Calculated properties

[harmonic transition-state theory on RPBE//rev-vdW-DF2] ligand dissociation Co(CH3N(CH3)CH2CHN(CH3)CH3)* → Co* + CH3N(CH3)CH2CHN(CH3)CH3* on the mixed Al/Co-terminated (110) face of CoAl (remark: may include the slab's own magnetism; the program warned about an electronic state): common logarithm of the rate constant of the back reaction in s⁻¹ per site, at 300 °C and unit coverages = 2.5
[PBE0-D3(BJ)//ωB97X-D3(BJ)] gas-phase ion-pair formation e⁻ + Co(C2Me2)(CO)(NO) → Co(C2Me2)(NO)⁻ + CO⁺ + e⁻, C2Me2: 2-butyne (remark: not checked against measurements): thermochemical threshold E_th(0 K) = 14.39 eV
[r2SCAN] a-InGaZnO4 model prepared by cooling at 3 K/ps, Zn atom (bonded to 5 O; 3.09 Å from the defect) at interstitial H (charge -1; as a hydroxyl; nearest metals Ga at 2.6 Å, Ga at 2.6 Å, Zn at 3.1 Å, Zn at 3.1 Å and Zn at 3.2 Å) (remark: not checked against measurements; a learned potential made the glass; metals trap two of the electrons, and in HSE06 such forms are almost never as stable as charge +1; includes a lasting rearrangement of the glass; without the cell's charged background, about 0.2 eV higher per unit of positive charge; with the core hole its sign may differ): initial-state chemical shift of the Zn 1s binding energy from its mean in the defect-free film = -0.02 eV, Zn 1s binding energy shift without final-state effects, relative to the same atom in the absence of the defect = -0.02 eV
[ωB97M-V//ωB97X-D3(BJ)] gas-phase dissociative ionization e⁻ + Si(vinyl)F → Si(vinyl)⁺ + F + 2 e⁻ (remark: not checked against measurements): thermochemical threshold E_th(0 K) = 12.91 eV
[r2SCAN] α-quartz silica (space group P3221), substitutional zinc impurity at the silicon site, net magnetization 0 μB (q = 0), 1 μB (q = -1) (remark: the spin is unsure; a lower electronic state was found; one vibration describes it poorly; such barriers missed their lab check, and real ones can be far lower): classical hole trapping barrier from configuration-coordinate potential energy curves, defect charge -1 before capture = 0.09 eV
[r2SCAN] amorphous phase of In-Ga-Zn-O with 1:1:2 cation stoichiometry, O atom (bonded to 2 Ga and 1 Zn; 2.78 Å from the defect) at interstitial H (charge +1; as a hydroxyl; nearest metals Ga at 2.4 Å, Zn at 2.5 Å, Ga at 3.2 Å, In at 3.3 Å and In at 3.6 Å) (remark: such values missed their lab check; a learned potential made the glass): C_Q (e²qQ/h) of ¹⁷O = -4.56 MHz, asymmetry parameter η of the electric field gradient tensor = 0.49
[ωB97M-V//ωB97X-D3(BJ)] gaseous InMe3(PMe3), name: trimethyl(trimethylphosphine)indium (remark: the ion is at best metastable): In 5p weight in the excess-electron MO of the fragmented anion = 52 %, In 5s weight in the excess-electron MO of the fragmented anion = 19 %, C 2p weight in the excess-electron MO of the fragmented anion = 10 %, H 1s weight in the excess-electron MO of the fragmented anion = 6 %, fraction of the fragmented anion's excess-electron orbital lying outside the occupied free-atom shells = 9 %, excess-electron orbital RMS radius, dissociated anion = 2.3 angstrom
[r2SCAN + Boltzmann transport with a constant mean free path] RbTe6 (space group C2/c), r2SCAN-relaxed structure, b < a < c (remark: this method missed its lab check; without dispersion, so weakly bound layers or chains may lie too far apart; so anisotropic that a polycrystal's value can lie far from the mean; numerically unsure, as it hardly conducts in one direction): Hall carrier concentration n_H at 295 K (from the magnitude of the mean R_H) = 0.0923 ×10²² cm⁻³
[r2SCAN+rVV10] wurtzite Al0.75Sc0.25N with Be on 2.08% of the cation sites and O on 2.08% of the anion sites, single-domain, fully relaxed Al35Sc12BeN47O supercell, one special quasi-random structure (remark: not checked against measurements): e33 = 2.27 C/m², e31 = -0.70 C/m², e15 = -0.25 C/m², substrate-clamped piezoelectric coefficient (e31,f) = -1.89 C/m²
[r2SCAN] amorphous phase of In-Ga-Zn-O with 4:1:1 cation stoichiometry, 12 Zn atoms, defect-free, melt-quenched sample 1 (remark: such values missed their lab check; a learned potential made the glass): mean absolute C_Q(⁶⁷Zn) (all sites) = 22.3 MHz, mean absolute ⁶⁷Zn quadrupolar coupling constant C_Q over the 9 sites coordinated by 4 O atoms = 22.8 MHz
[r2SCAN] ruthenium aluminide (RuAl) (space group Pm-3m), one P atom captured by the Al monovacancy, P coordination: 8 Ru + 6 Al, incl. E_f of the Al vacancy, μ_P from P2(g), μ_Al from elemental Al (remark: not checked against measurements): solution energy E_sol excluding zero-point energy = -1.11 eV, solution energy E_sol including zero-point energy = -1.09 eV
[r2SCAN] titanium (Ti) (space group P63/mmc), Mn replacing Ti at the I_2 fault, (0001) plane, (remark: not checked against measurements; this method probably overstates the magnetism): ΔE_seg (site adjacent to the fault plane, nearest position, negative = segregation favored) = -0.127 eV, minimum segregation energy among sites near the fault, negative if attractive = -0.134 eV
[a mean-field microkinetic model on RPBE//rev-vdW-DF2 (worse than guessing on published processes)] thermal ALD of Ir on Ir(111) from IrCp(CO)2, then HCHO, doses: 10 Pa for 2 s then 100 Pa for 10 s, with 5 s purges (remark: this model missed its lab check; the precursor already loosens a ligand as it lands; the model has no sink for the precursor's carbon, so any that stays limits growth; no growth of Ir; that may be false, as this functional puts deposition too far uphill): net per-cycle Ir growth at 100 °C = 0.00 atoms/nm²
[ωB97M-V//ωB97X-D3(BJ)] gas-phase dissociative ionization e⁻ + InMe2(SiH3) → InMe(SiH3)⁺ + CH3 + 2 e⁻ (remark: not checked against measurements): thermochemical threshold E_th(0 K) = 8.58 eV
[HSE06 on r2SCAN geometries] glassy Ga2O3, O atom (bonded to 3 Ga; 2.98 Å from the defect) at an O vacancy (charge +2; the missing O was bonded to 2 Ga; nearest metals Ga at 2.4 Å, Ga at 2.7 Å, Ga at 3.0 Å, Ga at 3.3 Å and Ga at 3.5 Å) (remark: such values missed their lab check; a learned potential made the glass): C_Q (e²qQ/h) of ¹⁷O = 6.35 MHz
[PBEsol (partly with r2SCAN force constants) + T-matrix and Boltzmann transport] monoclinic HfO2 (space group P21/c), Mg on Hf's site, charge -2, no free-carrier scattering, averaged over directions (remark: the same calculation in r2SCAN missed its lab check on dopants that give free carriers; the defect's scattering is probably a little low; the host's anharmonic force constants fit less well than usual): defect concentration for a 10% reduction in lattice thermal conductivity at 300 K = 5.1e+19 cm^-3, defect concentration for a 50% reduction in lattice thermal conductivity at 300 K = 7.4e+20 cm^-3